{"formula": "GeRb2Se4Zn", "sg": "P4/nbm", "xc": "GGA-PBEsol", "volume per atom [Å³/atom]": 27.5}
{"formula": "Li2RaGeSe4", "sg": "I-42m", "xc": "r²SCAN", "volume per atom [Å³/atom]": 26.9}
{"formula": "AlCaGaNi2", "sg": "I-4m2", "xc": "MACE-MPA-0 (machine-learned potential)", "wavenumber of the lowest-lying optical phonon at the Brillouin zone centre (negative if imaginary) [cm-1]": 123.1}
{"formula": "HfPtS8Sn2", "sg": "P3m1", "case": "+1.2% (0001) biaxial strain", "xc": "evGW0@PBEsol", "strong optical absorption onset E_onset at 10 μm⁻¹ [eV]": 2.389, "reflectance R at λ = 589 nm [%]": 30.86, "n(589 nm)": 3.497, "extinction coefficient k at 589 nm": 0.089, "n(193 nm)": 2.539, "extinction coefficient k at 193 nm": 1.852}